When the reaction Si-O + NH3 → Si-NH2 + H-O of one molecule with one Si-O bond in amorphous SiO2 structure of typical density obtained via bond-switching moves (lowest found in a search over such bonds) is calculated with r²SCAN on r²SCAN+rVV10 geometries (remark: barely checked against measurements; the glass is a bond-switching model; probably about 0.2 eV too low, to judge by coupled cluster on molecules), the barrier height ΔE‡ relative to the infinitely separated molecule and glass is 0.72 eV.